r2SCAN+rVV10 gives a wurtzite Al₀.₆₇Sc₀.₃₃N(0001) film sandwiched between two W(110) electrodes under short-circuit boundary conditions (8-cation-plane alloy film, zigzag-chain minority-cation order, W (bcc) strained to match, abrupt contacts, single-domain state) (remark: not checked against measurements) an out-of-plane electric field in the film (negative when opposite to the polarization) of 2.9 MV/cm.

PBEsol on r2SCAN+rVV10 geometries predicts that a zero-bias MIM junction of FE Hf₀.₅Zr₀.₅O₂(111) (Pca2_1) with Ru(0001) on both sides (6 cation planes thick, ordered alloy, hcp Ru strained to fit the film, abrupt single-domain model, polarization counted from cubic fluorite, with 1/2 O removed for each outermost cation at its top interface, polarized toward the top interface) (remark: not checked against measurements) has an out-of-plane electric field in the film (negative when opposite to the polarization) of -0.9 MV/cm.

PBEsol on r2SCAN+rVV10 geometries predicts that wurtzite GaN(0001) sandwiched between short-circuited Zr-terminated ZrB₂(0001) electrodes (idealized single-domain stack with sharp interfaces, film of 8 cation planes, its in-plane lattice imposed on ZrB₂ (AlB₂ prototype)) (remark: not checked against measurements; carriers spilled into the film in r2SCAN+rVV10, so barriers and fields reflect a pinned band edge, not the interface) has an out-of-plane electric field in the film (negative when opposite to the polarization) of 7.6 MV/cm.

RPBE on r2SCAN+rVV10 geometries predicts that a wurtzite AlN(0001) film sandwiched between two V(110) electrodes under short-circuit boundary conditions (t_FE = 8 cation layers, V (bcc) strained to the FE, abrupt interfaces, single domain) (remark: not checked against measurements) has an out-of-plane electric field in the film (negative when opposite to the polarization) of 5.8 MV/cm.

TASK on r2SCAN+rVV10 geometries gives a shorted capacitor of polar (Pca21) Hf0.5Zr0.5O2 (001) between Mo(110) electrodes (8 cation planes thick, ordered alloy, bcc Mo strained to fit the film, abrupt single-domain model, polarization counted from cubic fluorite, with 1/2 H added for each outermost cation at its top interface, polarized toward the top interface) (remark: not checked against measurements) an out-of-plane electric field in the film (negative when opposite to the polarization) of 0.8 MV/cm.

LDA on r2SCAN+rVV10 geometries predicts that the short-circuited Pt/PbTiO₃/Pt heterostructure (tetragonal P4mm film, all layers (001)-oriented) (monodomain ferroelectric of 17 cation planes with PbO terminations, biaxially strained by -1%, fcc platinum epitaxially strained to it, atomically sharp interfaces) (remark: not checked against measurements) has an out-of-plane electric field in the film (negative when opposite to the polarization) of -1.2 MV/cm.

r2SCAN+rVV10 gives a shorted capacitor of wurtzite AlN (0001) between Al(001) electrodes (8 cation planes thick, fcc Al strained to fit the film, abrupt single-domain model) (remark: not checked against measurements; an electrode reconstructed) an out-of-plane electric field in the film (negative when opposite to the polarization) of 0.2 MV/cm.

r2SCAN+rVV10 predicts that a wurtzite Al₀.₆₇Sc₀.₃₃N(0001) film sandwiched between two Pt(111) electrodes under short-circuit boundary conditions (8 cation planes thick, ordered alloy with zigzag chains of the rarer cation, fcc Pt strained to fit the film, abrupt single-domain model, with Al in place of all the outermost cations at its top interface, polarized toward the top interface) (remark: not checked against measurements) has an out-of-plane electric field in the film (negative when opposite to the polarization) of 1.0 MV/cm.

RPBE on r2SCAN+rVV10 geometries predicts that a shorted capacitor of polar (Pca21) Hf0.5Zr0.5O2 (001) between W(110) electrodes (8 cation planes thick, ordered alloy, bcc W strained to fit the film, abrupt single-domain model, polarization counted from cubic fluorite, with 1/2 H added for each outermost cation at its top interface, polarized away from the top interface) (remark: not checked against measurements) has an out-of-plane electric field in the film (negative when opposite to the polarization) of 0.4 MV/cm.

r2SCAN+rVV10 predicts that a shorted capacitor of monoclinic (P21/c) ZrO2 (001) between Ti-ended TiN(111) electrodes (8 cation planes thick, clamped to the polar phase's lattice, twofold axis a along the polar phase's long axis, rock-salt TiN strained to fit the film, abrupt single-domain model) (remark: not checked against measurements) has an electric field across the film thickness (magnitude) of 0.0 MV/cm.

PBEsol on r2SCAN+rVV10 geometries predicts that a wurtzite Al₀.₆₇Sc₀.₃₃N(0001) film sandwiched between two Al(111) electrodes under short-circuit boundary conditions (16-cation-layer monodomain film, zigzag-chain ordering of the minority cation, abrupt interfaces, face-centered cubic aluminum strained to match) (remark: not checked against measurements; an electrode reconstructed) has an out-of-plane electric field in the film (negative when opposite to the polarization) of 0.4 MV/cm.

LDA on r2SCAN+rVV10 geometries predicts that a P4mm BaTiO₃(001) slab between two RuO₂-terminated SrRuO₃(001) electrodes held at the same potential (17 cation planes thick, ending in BaO, cubic perovskite SrRuO3 strained to fit the film, abrupt single-domain model, with Pb in place of all the outermost cations at its top interface, polarized toward the top interface) (remark: not checked against measurements; sensitive to spin; a band edge may be pinned at the Fermi level) has an out-of-plane electric field in the film (negative when opposite to the polarization) of -2.1 MV/cm.